Computed values

Formula & System & Method & Remark & Result \\
\hline
shorted metal-ferroelectric-metal structure of Pca2_1 HfO2(001) with Mo(110) as top and bottom electrodes & 8 cation planes thick, bcc Mo strained to fit the film, abrupt single-domain model, polarization counted from cubic fluorite, with 1 O removed for each outermost cation at its top interface, polarized away from the top interface, at the interface that the polarization points away from & r2SCAN+rVV10 & not checked against measurements & distance between the film's outermost cation plane and the first electrode plane 2.58 angstrom; interface-plane rumpling on the electrode side 0.17 angstrom; electrode Bader charge (half nearest the interface) -3.48 e/nm² \\
(0001)-oriented wurtzite-type AlN between Ru(0001) electrodes at zero bias & 8 cation planes thick, hcp Ru strained to fit the film, abrupt single-domain model, with 1/3 N added for each outermost cation at its top interface, polarized away from the top interface, at the interface that the polarization points away from & r2SCAN+rVV10 & not checked against measurements & distance between the film's outermost cation plane and the first electrode plane 2.92 angstrom; interface-plane rumpling on the electrode side 0.07 angstrom; electrode Bader charge (half nearest the interface) 3.99 e/nm²; average Bader charge of the film's outermost N atoms -1.62 e; maximum N–cation rumpling at the film's termination (positive for N outward) 1.80 angstrom \\
wurtzite-type GaN(0001) capacitor with N-terminated VN(111) electrodes at zero bias & 8 cation planes thick, rock-salt VN strained to fit the film, abrupt single-domain model, at the interface that the polarization points away from & r2SCAN+rVV10 & not checked against measurements; an electrode reconstructed & distance between the film's outermost cation plane and the first electrode plane 3.08 angstrom; interface-plane rumpling on the electrode side 1.15 angstrom; electrode Bader charge (half nearest the interface) 3.06 e/nm²; average Bader charge of the film's outermost N atoms -1.48 e; maximum N–cation rumpling at the film's termination (positive for N outward) 0.82 angstrom \\
(0001)-oriented wurtzite-type Al0.86Sc0.14N between Mo-terminated MoN(0001) electrodes at zero bias & 8 cation planes thick, ordered alloy with zigzag chains of the rarer cation, NiAs-type MoN strained to fit the film, abrupt single-domain model, at the interface that the polarization points toward & r2SCAN+rVV10 & not checked against measurements & distance between the film's outermost cation plane and the first electrode plane 2.59 angstrom; interface-plane rumpling on the electrode side 0.29 angstrom; electrode Bader charge (half nearest the interface) -3.57 e/nm²; average Bader charge of the film's outermost N atoms -2.31 e; maximum N–cation rumpling at the film's termination (positive for N outward) -0.43 angstrom \\
wurtzite Al0.67Sc0.33N(0001) capacitor with short-circuited Mo(110) electrodes & 8 cation planes thick, ordered alloy with zigzag chains of the rarer cation, bcc Mo strained to fit the film, abrupt single-domain model, with 1/3 H added for each outermost cation at its top interface, polarized away from the top interface, at the interface that the polarization points toward & r2SCAN+rVV10 & not checked against measurements & distance between the film's outermost cation plane and the first electrode plane 2.59 angstrom; interface-plane rumpling on the electrode side 0.42 angstrom; electrode Bader charge (half nearest the interface) -3.23 e/nm²; average Bader charge of the film's outermost N atoms -2.21 e; maximum N–cation rumpling at the film's termination (positive for N outward) -0.31 angstrom \\
T-phase (P4mm) BaTiO3 (001) layer between two grounded Pt (001) contacts & 17 cation planes thick, ending in BaO, fcc Pt strained to fit the film, abrupt single-domain model, with La in place of all the outermost cations at its top interface, polarized away from the top interface, at the interface that the polarization points away from & r2SCAN+rVV10 & not checked against measurements & distance between the film's outermost cation plane and the first electrode plane 2.71 angstrom; interface-plane rumpling on the electrode side 0.00 angstrom; electrode Bader charge (half nearest the interface) -2.49 e/nm²; average Bader charge of the film's outermost O atoms -1.27 e; maximum O–cation rumpling at the film's termination (positive for O outward) 0.04 angstrom \\
shorted capacitor of wurtzite Al0.67Sc0.33N (0001) between a platinum (111) bottom electrode and a tungsten (110) top electrode & 8 cation planes thick, ordered alloy with zigzag chains of the rarer cation, fcc Pt and bcc W strained to fit the film, abrupt single-domain model, polarized toward the top interface, at the interface that the polarization points away from & r2SCAN+rVV10 & not checked against measurements; an electrode reconstructed & distance between the film's outermost cation plane and the first electrode plane 2.56 angstrom; interface-plane rumpling on the electrode side 0.43 angstrom; electrode Bader charge (half nearest the interface) 0.52 e/nm²; average Bader charge of the film's outermost N atoms -1.83 e; maximum N–cation rumpling at the film's termination (positive for N outward) 0.50 angstrom \\
shorted metal-ferroelectric-metal structure of Pca2_1 ZrO2(111) with Ru(0001) as top and bottom electrodes & 6 cation planes thick, hcp Ru strained to fit the film, abrupt single-domain model, polarization counted from cubic fluorite, with 1 O added for each outermost cation at its top interface, polarized toward the top interface, at the interface that the polarization points away from & r2SCAN+rVV10 & not checked against measurements & distance between the film's outermost cation plane and the first electrode plane 2.90 angstrom; interface-plane rumpling on the electrode side 0.17 angstrom; electrode Bader charge (half nearest the interface) 1.46 e/nm²; average Bader charge of the film's outermost O atoms -1.25 e; maximum O–cation rumpling at the film's termination (positive for O outward) 0.99 angstrom \\